formula	space group	method	calculated band gap [eV]
CuCd2AlTe4	I-42m	an optimally tuned hybrid with spin-orbit coupling	1.91
tsumoite (bismuth monotelluride)	-	r2SCAN+D4	0.00
Zr2Cl3	P-3m1	r2SCAN+rVV10	0.00
Bi12WMo3Te2O36	P1	DFT (r2SCAN)	2.17